First-principles data

Compound, Space group, System, Theory, Remark, "Relaxation volume (charge -2, Fermi level at the valence band top) [Å³]", "Relaxation volume (charge -2, Fermi level at the conduction band bottom) [Å³]", "Slope of the formation energy with tensile biaxial strain in the (001) plane (charge -2, Fermi level at the valence band top, minimum over orientations) [meV/%]", "Slope of the formation energy with tensile biaxial strain in the (001) plane (charge -2, Fermi level at the valence band top, maximum over orientations) [meV/%]", "Slope of the formation energy with tensile strain under uniaxial stress along [110] (charge -2, Fermi level at the valence band top, minimum over orientations) [meV/%]", "Slope of the formation energy with tensile strain under uniaxial stress along [110] (charge -2, Fermi level at the valence band top, maximum over orientations) [meV/%]"
MgO, Fm-3m, "Na on Mg's site next to Na on Mg's site, in its lowest form at each charge", r2SCAN, the pair may not be bound; not checked against measurements, 12.2, -7.4, -181, -174, -96, -76